crystal & space group & case & theory & remark & result & experimental value \\
\hline
HfAu$_{2}$Zn & No. 225 & - & r2SCAN+rVV10 & - & ρ 15.36 g/cm3; energy relative to the most stable decomposition products 12 meV atom⁻¹; E$_{coh}$ 4.46 eV per atom; total density of states (TDOS) at E$_{F}$ 0.37 per eV per atom & - \\
Ce$_{2}$SbTe & No. 123 & - & r2SCAN+rVV10 & - & volume per atom 33.2 Å3/atom & - \\
antiperovskite La$_{3}$InO & - & - & r2SCAN+rVV10 & - & volume per atom 25.9 Å3/atom & - \\
Ca$_{15}$CuS$_{16}$ & No. 139 & - & r²SCAN & - & computed electronic band gap 0.44 eV & - \\
LaRhIn$_{2}$ & No. 63 & - & r2SCAN+rVV10 & - & net magnetization 0.00 μB/atom & - \\
GeSi$_{31}$ & No. 217 & - & HSE06 & - & computed electronic band gap 1.13 eV & - \\
alpha-gallium nitride & - & point defect Fe$_\text{Ga}$ & the study of a defect (r2SCAN, against HSE06's band edges) & - & ΔH$_{f}$ of the defect at E$_{F}$ = E$_{VBM}$ + E$_{g}$/2 in its most favorable growth limit 1.39 eV & - \\
nickel & No. 225 & (331) surface plane & r2SCAN+rVV10 & - & work function Φ 4.57 eV & Ni (Fm-3m): work function 5.04 eV \\
cristobalite-like boron phosphate & - & - & r²SCAN & - & net magnetization 0.00 μB/atom & - \\
diamond cubic silicon & No. 227 & - & HSE06 & - & computed minimum vertical gap between the valence and conduction bands 3.31 eV & smallest direct gap 3.4 eV (298 K, at Γ) \\
BaGaSiH & No. 156 & (01$\bar{1}$1) surface plane & r2SCAN+rVV10 & may be polar & γ$_{surf}$ 0.96 J/m^2 & - \\
Na7Lu8PdS16 & R3m & - & GGA-PBEsol & - & ρ 5.37 g/cm3; total density of states (TDOS) at E$_{F}$ 0.21 per eV per atom & - \\
YGaCl & No. 164 & - & r2SCAN+rVV10 & - & volume per atom 23.9 Å3/atom & - \\
CuAl2-type dimolybdenum boride & - & - & r2SCAN+rVV10 & - & net magnetization 0.00 μB/atom & - \\
YMg$_{2}$Si$_{2}$ & No. 123 & (102) surface plane & r²SCAN & - & γ$_{surf}$ 1.13 J/m^2 & - \\
Sc2Au2Sn & P4/mbm & (110) surface & r²SCAN & - & γ$_{surf}$ 1.25 J/m^2 & - \\
Ga27As26S & F-43m & - & r²SCAN & - & volume per atom 22.8 Å3/atom & - \\
inverse perovskite Ba3PbO & Pm-3m & - & r2SCAN+rVV10 & - & ρ 6.50 g/cm3; energy relative to the most stable decomposition products -66 meV atom⁻¹; E$_{coh}$ 4.17 eV per atom; total density of states (TDOS) at E$_{F}$ 0.02 per eV per atom & - \\
Mg$_{26}$CoO$_{27}$ & No. 225 & - & r²SCAN & - & ρ 3.74 g/cm3; energy relative to the most stable decomposition products 6 meV atom⁻¹; E$_{coh}$ 5.24 eV per atom & - \\
ScZrAu$_{2}$ & No. 6 & (001) surface plane & r²SCAN & - & γ$_{surf}$ 1.37 J/m^2 & - \\
BaAlGeH & No. 156 & (11$\bar{2}$0) surface plane & r2SCAN+rVV10 & - & VBM depth below vacuum 3.75 eV & - \\
YGeBr & No. 164 & - & r2SCAN+D4 & - & net magnetization 0.00 μB/atom & - \\
Sc$_{2}$Au & No. 62 & (012) surface plane & r²SCAN & - & work function Φ 3.43 eV & - \\
YTa$_{3}$O$_{9}$ & No. 26 & neutral point defect V$_\text{O}$ & r²SCAN & - & total magnetic moment change ΔM upon vacancy formation 0.00 Bohr magnetons & - \\
AgMg$_{26}$O$_{27}$ & No. 139 & - & r²SCAN & - & E$_{f}$ -2.87 eV per atom & - \\
Ba$_{2}$CuO$_{2}$I & No. 166 & - & r2SCAN+rVV10 & - & net magnetization 0.00 μB/atom & - \\
LaMg$_{2}$Ga$_{2}$ & No. 123 & - & r²SCAN & - & net magnetization 0.00 μB/atom & - \\
ScAu2 & I4/mmm & - & r²SCAN & - & compression modulus 132 GPa & - \\
PtCu26 & Fm-3m & - & r²SCAN & - & rigidity modulus 56 GPa; Young's modulus (Y) 151 GPa & - \\
Ti$_{3}$PbC & No. 221 & spin polarisation off & r2SCAN+rVV10 & - & computed electronic band gap 0.00 eV & - \\
Ba$_{2}$CuO$_{2}$Br & No. 166 & - & HSE06 & - & computed minimum vertical gap between the valence and conduction bands 3.82 eV & - \\
Mg$_{26}$NiO$_{27}$ & No. 225 & - & r²SCAN & - & ρ 3.74 g/cm3; energy relative to the most stable decomposition products 2 meV atom⁻¹; E$_{coh}$ 5.25 eV per atom & - \\